compound	case	functional	remark	result
amorphous InGaZnO4 of low density (5.53 g/cm³)	O atom (bonded to 2 Ga and 1 Zn; 2.46 Å from the defect) at an O vacancy holding one H (charge -1; as H on metal; the missing O was bonded to 2 In and 1 Ga; nearest metals In at 1.4 Å, In at 2.1 Å, Ga at 2.7 Å, Ga at 3.2 Å and Zn at 3.2 Å)	HSE06 on r2SCAN geometries	such values missed their lab check; a learned potential made the glass; it may ionize in a larger cell; metals trap two of the electrons, and in HSE06 such forms are almost never as stable as charge +1	quadrupole coupling C_Q of ¹⁷O -4.17 MHz
amorphous SiO2 terminated with free OH groups at 1.4 per nm²	etch step (*O)3SiF + HCl(g) → (*O)2SiClF + *OH (HCl breaking the Si-O back bond), at the Si that starts bonded to F at 1.58, O at 1.63, O at 1.63 and O at 1.65 Å, whose 1.65 Å bond breaks, 1.45 nm² cell	r2SCAN+rVV10	one patch of a glass that a learned potential made; one site of one small amorphous model; other bonds change too; the surface is metastable, as it has a lower form; charges from the smooth valence density	total Bader charge of the atoms that came from the gas (at the transition state) -0.03 e; total Bader charge of the atoms that came from the gas (with the products adsorbed) -0.04 e